First-principles data

* p-OSG (SiCOH) with 2 CH3 per 3 Si (cell composition Si₂₇C₁₈O₄₅H₅₄), reaction Si-O + NH3 → Si-NH2 + H-O of one molecule with one Si-O bond, single site chosen for a low-energy transition state: bond length 1.64 Å, Si under attack with 3 O and 1 C neighbors, departing O with 2 Si neighbors and a bond angle of 131°: r²SCAN+rVV10 (remark: the glass is a bond-switching model) zero-point vibrational energy correction for the pre-reactive complex with respect to the separated molecule and glass 0.06 eV, zero-point energy (ZPE) contribution to the transition state energy, referenced to the isolated molecule and the empty glass 0.09 eV, ΔE_ZPE for the reaction (starting from the free gas and the empty glass) 0.08 eV
* the gas-phase reaction HfCl4 + cyclo[NHSiH2NHSiH2] → Hf(cyclo[NSiH2NHSiH2])Cl3 + HCl, second reactant: a molecular model of a silazane ring of two Si; surface modeled: silicon nitride: ωB97M-V//ωB97X-D3(BJ) (remark: not checked against measurements; a structure keeps a stray imaginary mode) ΔH_r(T = 298 K) 44.7 kJ/mol, Gibbs free energy change for the reaction at 100 °C and 1 bar 46.3 kJ/mol, Gibbs free energy change for the reaction at 200 °C and 1 bar 47.5 kJ/mol, Gibbs free energy change for the reaction at 300 °C and 1 bar 48.7 kJ/mol, Gibbs free energy change for the reaction at 400 °C and 1 bar 50.0 kJ/mol
* N2O adsorbed on fluorinated wurtzite ZnO(10-10), with 11.9 F per nm², coverage 0.75 per nm², intact: rev-vdW-DF2//r²SCAN+rVV10 (remark: not checked against measurements; the surface is metastable, as it has a lower form) adsorption energy (negative if bound) -0.21 eV
* In-Ga-O in the amorphous phase (In:Ga at. ratio 3:1), In atom (with a share of the trapped electrons; neighbours O at 2.11, 2.17, 2.28 and 2.58 Å; nearest metal In at 2.79 Å; 2.97 Å from the defect) at an O vacancy holding one H (charge -1; as H on metal; the missing O was bonded to 3 In and 1 Ga; nearest metals Ga at 1.6 Å, In at 2.3 Å, In at 2.6 Å, In at 3.0 Å and In at 3.6 Å): LAK on r²SCAN geometries (remark: such values missed their lab check, which had only other elements; a learned potential made the glass; it may ionize in a larger cell; metals trap two of the electrons, and in HSE06 such forms are almost never as stable as charge +1) quadrupole coupling constant C_Q of ¹¹⁵In 253 MHz, EFG tensor asymmetry 0.82
* bare Mo(110), reaction Mo(PhEt)2 → Mo(PhEt)* + PhEt* (Mo(PhEt)2 = bis(ethylbenzene)molybdenum) at a full inhibitor layer of pyridine (bound by pyridine → C5H4N* + ½ H2; 4.6 per nm²), less one molecule per cell,, 1.54 nm² cell, gas at 10 Pa: transition-state theory on rev-vdW-DF2//r²SCAN+rVV10 (remark: not checked against measurements; from a constrained structure, not a true saddle; with estimated vibrations) log10(k/s⁻¹) from the adsorbed state at 250 °C -33.7
* SiH₃(NiPr₂) on the clean, siloxane-closed (0001) surface of α-quartz SiO₂, molecular adsorption, coverage 0.70 nm⁻²: r²SCAN+rVV10 minimum non-bonding separation of adsorbate H from surface Si 2.95 Å, largest adsorption-induced change in Si-H bond length -0.011 Å
* initially bare amorphous InGaZnO4, after adsorbing 7.7 HCl per nm², 1.16 nm² cell: r²SCAN+rVV10 (remark: a rebuilt layer, which a real surface needn't reach; one patch of a glass that a learned potential made) mean QTAIM (Bader) atomic charge in the starting surface, surface In subsequently bonded to 1 added Cl 1.92 e, mean Bader charge of surface In bonded to 1 added Cl, after modification 1.93 e, mean d(In–O) of intact back bonds, pre-modification, surface In receiving 1 added Cl 2.118 Å, mean interatomic distance along intact In–O back bonds in the modified surface, for surface In binding 1 added Cl 2.183 Å
* diamond cubic Si (Fd-3m), Al on Si's site, charge -1, no free-carrier scattering: PBEsol (partly with r²SCAN force constants) + T-matrix and Boltzmann transport (remark: the same calculation in r2SCAN missed its lab check on dopants that give free carriers) phonon thermal conductivity at 300 K and a defect density of 1 × 10¹⁷ cm⁻³ 131 W/m-K, phononic thermal conductivity at 300 K with 1 × 10¹⁸ defects per cubic centimeter 131 W/m-K, phonon thermal conductivity at 300 K and a defect density of 1 × 10¹⁹ cm⁻³ 127 W/m-K, phonon thermal conductivity at 300 K and a defect density of 1 × 10²⁰ cm⁻³ 108 W/m-K, lattice thermal conductivity κ_L (300 K, 1e21 defects/cm³) 67.3 W/m-K
* Ru(0001) (clean surface), N atom (bonded to 2 H and N, and to Ru of the surface; one of 2 alike) of intact adsorbed N2H4, surface coverage 0.99 nm⁻²: r²SCAN ΔSCF on r²SCAN+rVV10 geometries (remark: not checked against measurements) N 1s XPS chemical shift vs. N bonded to 2 H and N in N₂H₄ vapor with the adsorbate-free substrate's work function added 0.14 eV, initial-state part of the N 1s XPS chemical shift relative to nitrogen with 2 H and one N as bonded neighbors in N₂H₄ vapor (work function of the surface before adsorption added) 3.90 eV, N 1s binding-energy shift due to final-state screening (relative to N with bonds to 2 H and N in N₂H₄ vapour, after adding the adsorbate-free surface's work function) -3.76 eV
* beta-PtI2 (P21/c): rev-vdW-DF2 highest phonon wavenumber, LO-TO splitting not included 191 cm⁻¹, zero-point energy 0.019 eV per atom, phonon entropy at 298 K per mole of formula units 142.7 J/(mol K)
* gas-phase dissociative ionization e⁻ + YCl2(OEt) → YCl(OEt)⁺ + Cl + 2 e⁻: r²SCAN-D4//ωB97X-D3(BJ) (remark: not checked against measurements) reaction threshold energy from thermochemistry at 0 K 11.15 eV
* gaseous B(OH2), name: aquaboron: r²SCAN-D4//ωB97X-D3(BJ) (remark: not checked against measurements) anion vertical detachment energy (anion consists of loosely bound fragments) 2.44 eV
* bare W(110) slab, reaction Hf(OtBu)4 → C16H35HfO4* + H* (by C-H scission; Hf(OtBu)4 = tetrakis(tert-butoxo)hafnium) at a full inhibitor layer of ethanol (bound by EtOH → C2H5O* + ½ H2; 6.7 per nm²), lateral cell area 1.48 nm², under 10 Pa of gas: transition-state theory on rev-vdW-DF2//r²SCAN+rVV10 (remark: not checked against measurements; a product has no bond to the surface, and might desorb; an unconfirmed saddle; assumes that the H is carried off; with estimated vibrations) common logarithm of the net per-site reaction rate in s⁻¹ at 150 °C, competition from other reactions ignored -31.1, common logarithm of the net per-site reaction rate in s⁻¹ at 250 °C, competition from other reactions ignored -26.6, common logarithm of the net per-site reaction rate in s⁻¹ at 350 °C, competition from other reactions ignored -23.5
* Au (No. 225), Au-site Ti at the (111) ISF: r²SCAN Bader charge of Ti at the site nearest the fault plane 1.60 e, nearest-neighbour distance of Ti at the site closest to the fault plane 2.868 Å, net atomic charge of Ti from Bader analysis, far from the fault 1.60 e, shortest interatomic distance to Ti at a site far from the fault 2.87 Å, defect relaxation volume away from the fault, in the bulk-like region -1.5 Å3
* OH-covered a-HfO₂ with 6.7 OH nm⁻², reaction O-H* + O-Hf(NMe2)3* → (O)2Hf(NMe2)2* + HNMe2 (later ligand exchange; following O-H* + Hf(NMe2)4 → O-Hf(NMe2)3* + HNMe2; the grafted Hf is bonded to one O and one OH of the surface), A = 1.19 nm² per surface cell: r²SCAN+rVV10 (remark: this method missed its lab check on barriers; one patch of a glass that a learned potential made) E_act 0.00 eV, backward barrier from the adsorbed products 0.80 eV, energetic span δE, max(E_j − E_i) with state j after state i, desorption included 0.68 eV
* reaction of the SiGe model cluster GeH₂(SiH₃)-SiH₃ with HF₂⁻ and NH₄⁺ in water that breaks the Ge–Si bond, direct mechanism with no adduct intermediate, 3 additional explicit waters, preformed etchant complex at 1 mol/L: PBE0-D3(BJ)/SMD//B3LYP-D4 (remark: this method missed its lab check; the change with temperature is unreliable; ωB97M-V's barriers for Ge and SiGe are far above those from measured etch rates) log10 k (Eyring, per bond, k in s⁻¹, 80 °C, 1 M preassociated etchant) -13.0
* a free-standing (110) film of 8 cation layers cut from polar orthorhombic (Pca21) ZrO2, polar axis c, in-plane lattice relaxed, with areas as cut, bare: LDA on r²SCAN+rVV10 geometries (remark: not checked against measurements) specific surface energy (mean of both faces) 1.72 J/m², relative energy with the bulk monoclinic (P21/c) phase set to zero 539.1 meV per cation, polymorph energy of the bulk from which the slab was cut, measured from the monoclinic (P21/c) bulk 40.1 meV per cation, absolute difference in E_vac between the top and bottom surfaces 0.00 eV
* beta-Si3N4 (P63/m), Hf on Si's site next to a vacancy of N, charge +1, on the N site with 3 Si at 1.73 Å, atom: Hf with 4 N at 1.98 to 2.67 Å, part of the defect: r²SCAN (remark: the vacancy's electrons may be shared out unevenly) ground-state q_Bader(Hf) 2.18 e
* bond scission of adsorbed AlH₂(CH₃) that gives AlH₂* and CH₃* on the Al-terminated (110) surface of Al₃Ta: harmonic transition-state theory on rev-vdW-DF2 (remark: this method missed its lab check on barriers) 200 °C forward rate constant, log10(k/s⁻¹) 4.1, 300 °C forward rate constant, log10(k/s⁻¹) 5.6, 400 °C forward rate constant, log10(k/s⁻¹) 6.8, log10 k_b (s⁻¹ per site, unit coverages) at 300 °C 11.3, log10 of the reactive sticking probability at 300 °C 0.0
* O vacancy in the near-interface region of SiO₂ on strained Si₀.₅Ge₀.₅(001) (matched to Si), 0.3 Å into the Si0.5Ge0.5 from interface 1, at a site bonded to 2 Si, Fermi level at the VBM of Si0.5Ge0.5, against O2 molecules: r²SCAN (remark: one site in one model; not checked against measurements) defect formation energy E_f for q = 0 5.18 eV
* adlayer of acac on Al-terminated RuAl(100), 1.61 nm² cell, acac: acetylacetonate: rev-vdW-DF2 (remark: a forced packing, past saturation) Φ at 5.6 adsorbates per nm² 4.27 eV, average net Bader charge on each adsorbate at 5.6 nm^-2 -0.98 e
* unpassivated germanium (100) in the p(2×2) tilted-dimer structure, B atom (in B2H6; bonded to 4 H) of reacted B2H6 (rearranged), surface coverage 0.78 nm⁻²: PBEsol ΔSCF on r²SCAN+rVV10 geometries (remark: not checked against measurements; other products may be lower) B 1s BE shift (reference: B attached to B and 4 H in B₂H₆ vapor) -3.19 eV
* Ca-substituted polar orthorhombic Hf₀.₅Zr₀.₅O₂ with Ca on 3.12% of cation sites and 1.56% of the O sites vacant to compensate it, in-plane cell vectors of the polar phase's (111) plane scaled by -2% biaxial strain, own orientation of lowest energy, one special quasi-random Zr₁₆Hf₁₅CaO₆₃ cell: r²SCAN (remark: not checked against measurements) relative energy (polar Pca2_1 film = 0) 0.0 meV per formula unit
* oxygen vacancy with incorporated fluorine near the interface between amorphous HfO₂ and the amorphous In₂O₃ beneath it, distance from interface 1 into the amorphous HfO₂: 2.0 Å: HSE (remark: one site in one model; shallow levels aren't counted) charge state stable throughout the band gap of amorphous In₂O₃ 1 e
* O vacancy in amorphous In–Ga–Zn–O with a cation ratio In:Ga:Zn of 1:3:2, averaged over sites: r²SCAN (remark: a learned potential made the glass; not checked against measurements; the RPA puts such levels lower in energy) (2+/0) level's depth below the conduction band minimum 0.04 eV, position of the +2/0 charge-state transition below the conduction band bottom, once each charge state has taken any downhill hop -0.08 eV, +2/0 transition level below the conduction band, with both charges kept at one site 0.12 eV
* Ruddlesden-Popper phase Sr₂ZrO₄, fully relaxed, space group P42/ncm, axes of the ideal Ruddlesden-Popper cell with a ≤ b: DFT-LDA (remark: this method missed its lab check) a-axis lattice constant 4.106 Å, cell length b 4.106 Å, unit cell parameter c 12.280 Å, formula unit volume V_fu 103.51 Å3
* In-doped rutile TiO₂ with 2 In replacing Ti and 1 O vacancy per 12 formula units, lowest-energy configuration found, zero stress, space group Pm: HSE06 on r²SCAN+rVV10 geometries (remark: not checked against measurements; the rutile cell can't hold a distortion that may lower it) calculated bandgap energy 3.55 eV
* Ti(OiPr)4 adsorbed on bare C54-TiSi2(001), coverage 0.64 per nm², intact: r²SCAN+rVV10 (remark: not checked against measurements; the thin slab distorts; the surface is metastable, as it has a lower form) adsorption energy (negative if bound) -3.88 eV
* formation of CoHI(CO)₃ from Co(CO)₃ and HI by gas-phase oxidative addition: r²SCAN-D4//ωB97X-D3(BJ) (remark: the same calculation in ωB97M-V missed its lab check on activation energies) ΔH‡ (298 K, doublet path, vs. separated reactants) -33.4 kJ/mol
* SiO₂ on the (001) surface of relaxed Si₀.₂₅Ge₀.₇₅, Si atom (bonded to 2 O at 1.62 to 1.65 Å and 2 Ge at 2.32 to 2.37 Å; 0.9 Å into the Si0.25Ge0.75 from the interface) in a stack: r²SCAN ΔSCF on HSE06 geometries (remark: atoms' shifts narrowly missed their lab check; one small model of the interface; the alloy is an ordered stand-in; the frozen core made Si's shifts 12% too large in test molecules) Si 2p core-level shift with respect to the mean binding energy in the Si₀.₂₅Ge₀.₇₅ interior 1.51 eV
* solid SbF3, molecular crystal, space group Ama2, 2 formula units per primitive cell: rev-vdW-DF2 (remark: the crystal's bond lengths may be wrong, to judge by measurements) mass density 4.658 g cm⁻³, minimum lattice parameter, min(a, b, c) 4.849 Å, intermediate lattice parameter 7.149 Å, max(a, b, c) 7.354 Å, lowest Γ-point optical phonon wavenumber 68 cm⁻¹
* the gas-phase oxidative addition Ir(CH2CHCH2)(CO)3 + NH3 → IrH(CH2CHCH2)(NH2)(CO)3: PW6B95-D3(BJ)//ωB97X-D3(BJ) (remark: the same calculation in ωB97M-V missed its lab check on transition metals' reaction enthalpies) ΔH_r(T = 298 K) 104.3 kJ/mol